First-principles data

r²SCAN run on ZnMg6O7 in I4/mmm finished: lattice constant a = 2.976 Å, lattice parameter c = 29.46 Å
rev-vdW-DF2 run on MoW3S6Te2 in P-6m2 finished: lattice constant a = 3.254 Å, lattice parameter c = 25.68 Å
r²SCAN run on GaNi14Cr in P4/mmm finished: lattice constant a = 4.959 Å, lattice parameter c = 7.030 Å
r²SCAN run on tetragonal TiPbO3 in P4mm, Te replacing Pb (TePb), site fraction 1/8 finished: lattice constant a = 3.902 Å, lattice parameter c = 4.277 Å, average distance from the dopant site to its 8 nearest neighbors = 2.504 Å, relative change in volume per atom = -1.658 %
r²SCAN run on Cr3CN in Cmcm finished: lattice constant a = 2.770 Å, unit-cell edge length b = 9.177 Å, lattice parameter c = 6.830 Å
r²SCAN run on Sc4As3Te in Cmmm finished: lattice constant a = 7.909 Å, unit-cell edge length b = 11.15 Å, lattice parameter c = 3.932 Å
r²SCAN run on NiK2Cl5 in I4mm finished: lattice constant a = 7.010 Å, lattice parameter c = 8.910 Å, D_calc = 2.383 g/cm³, average nearest-neighbor distance = 2.497 Å, mean nearest-neighbour (NN) distance of potassium for a coordination number of 10 = 3.379 Å
r²SCAN run on AlIn4P4Sb in I-4m2, Se replacing P (SeP) (next to 4 In), site fraction 1/12 finished: lattice constant a = 4.231 Å, lattice parameter c = 29.85 Å, average distance from the dopant site to its 4 nearest neighbors = 2.733 Å, relative change in volume per atom = 1.786 %
r²SCAN run on IrY4Mg3 in P4/mmm, Lu replacing Y (LuY) (14-fold site), site fraction 1/16 finished: lattice constant a = 3.598 Å, lattice parameter c = 15.67 Å, average distance from the dopant site to its 14 nearest neighbors = 3.470 Å, relative change in volume per atom = -0.424 %
r²SCAN run on Ti5TaO12 in C2/m finished: lattice constant a = 8.842 Å, unit-cell edge length b = 6.577 Å, lattice parameter c = 7.186 Å
r²SCAN run on InIrCa2N in P4/mmm, Rh replacing Ir (RhIr), site fraction 1/6 finished: lattice constant a = 5.111 Å, lattice parameter c = 3.807 Å, average distance from the dopant site to its 2 nearest neighbors = 1.928 Å, relative change in volume per atom = -0.095 %
r2SCAN+rVV10 run on Sb2Se2Te in R3m, Ga replacing Sb (GaSb) (next to 6 Se), site fraction 1/14 finished: lattice constant a = 4.093 Å, lattice parameter c = 29.55 Å, average distance from the dopant site to its 6 nearest neighbors = 2.678 Å, relative change in volume per atom = -1.247 %
r²SCAN run on ZnGaInO4 in R3m, Zr replacing Ga (ZrGa), site fraction 1/4 finished: lattice constant a = 3.362 Å, lattice parameter c = 26.09 Å, average distance from the dopant site to its 5 nearest neighbors = 2.029 Å, relative change in volume per atom = 4.411 %
r²SCAN run on Zn2NiO4 in Imma finished: lattice constant a = 5.752 Å, unit-cell edge length b = 5.778 Å, lattice parameter c = 8.511 Å
GGA-PBEsol run on AlNi9Hf2 in P4/mmm finished: lattice constant a = 3.643 Å, lattice parameter c = 10.78 Å
r²SCAN run on La2CoCuC in P4/mmm, Pt substituting for Cu, 1 in 6 finished: lattice constant a = 5.312 Å, lattice parameter c = 3.600 Å, average distance from the dopant site to its 8 nearest neighbors = 3.172 Å, relative change in volume per atom = 0.037 %
r²SCAN run on Pt5ScSb in P4/mmm finished: lattice constant a = 4.025 Å, lattice parameter c = 7.472 Å, D_calc = 15.67 g/cm³, average nearest-neighbor distance = 2.721 Å, mean nearest-neighbour (NN) distance of antimony for a coordination number of 8 = 2.686 Å
r²SCAN run on Pb3ZnLa5 in P6_3/mcm finished: lattice constant a = 9.824 Å, lattice parameter c = 6.980 Å
r²SCAN run on VCr2AlB4 in Pmmm, W substituting for V, 1 in 4 finished: lattice constant a = 2.948 Å, unit-cell edge length b = 2.960 Å, lattice parameter c = 8.083 Å, average distance from the dopant site to its 12 nearest neighbors = 2.319 Å, relative change in volume per atom = 1.228 %
r²SCAN run on Ga9ZnMg2 in P4/mmm, Sn replacing Ga (SnGa) (site 3 of 4), site fraction 1/18 (remark: doubtful: the cells may differ in a second way, such as a distortion that only some of them made, so their differences needn't come from the stated change) finished: lattice constant a = 4.148 Å, lattice parameter c = 12.68 Å, average distance from the dopant site to its 12 nearest neighbors = 3.065 Å, relative change in volume per atom = 3.848 %
r²SCAN run on InMg5 in Amm2 finished: lattice constant a = 5.184 Å, unit-cell edge length b = 3.209 Å, lattice parameter c = 16.31 Å, D_calc = 2.894 g/cm³, average nearest-neighbor distance = 3.142 Å, shortest nearest-neighbor distance = 3.134 Å
r²SCAN run on AuLaSi in P-6m2, K replacing La (KLa), site fraction 1/8 finished: lattice constant a = 4.319 Å, lattice parameter c = 4.380 Å, average distance from the dopant site to its 12 nearest neighbors = 3.358 Å, relative change in volume per atom = 0.849 %
r²SCAN run on Al4NiCo2Rh in R-3m, Pb replacing Al (PbAl) (8-fold site), Pb doping level: 3.57% finished: lattice constant a = 4.113 Å, lattice parameter c = 20.18 Å, average distance from the dopant site to its 8 nearest neighbors = 2.612 Å, relative change in volume per atom = 1.773 %
GGA-PBEsol run on RuV, (110) film, thickness: approx. 13 Å finished: lattice constant a = 2.971 Å, unit-cell edge length b = 4.201 Å, average nearest-neighbor distance = 2.517 Å, thickness between the outermost atoms = 10.64 Å